Crystal; Symmetry; Theory; Result
monoclinic Nb2WO8; #8; r²SCAN; E_form -2.7 eV/atom
monoclinic NbVO4F2; #14; r²SCAN; "mass density 3.24 g/cc; E_compound − E_competing phases 17 meV atom⁻¹; E_coh 5.89 eV/atom"
MgTe; F-43m; r²SCAN; "shear modulus G 14 GPa; elastic modulus (E) 37 GPa"
trigonal GaCrMoTe4; #156; PET-OMat, harmonic, on a structure that the potential relaxed and DFT didn't; "lowest zone-center optical phonon frequency (MLIP, imaginary shown as negative) 12 cm⁻¹; highest Γ-point phonon frequency without LO-TO splitting (machine-learning potential) 273 cm⁻¹; lowest phonon frequency at cell-doubling wavevectors from a machine-learning potential (negative if imaginary) 5 cm⁻¹; imaginary soft-mode frequency from an ML potential (most negative value, 0 if none) 0 cm⁻¹; MLIP maximum phonon frequency 273 cm⁻¹; MLIP-predicted mean phonon wavenumber 135 cm⁻¹"